Calculated properties

| Compound | Symmetry | Theory | Average QTAIM atomic volume of Y [Å³] | Average QTAIM atomic volume of Mg [Å³] | Average QTAIM atomic volume of Cu [Å³] | Average QTAIM atomic volume of Ga [Å³] |
|---|---|---|---|---|---|---|
| GaCuMgY | F$\bar{4}$3m, no. 216 | DFT (r2SCAN) | 15.9 | 6.5 | 24.3 | 29.3 |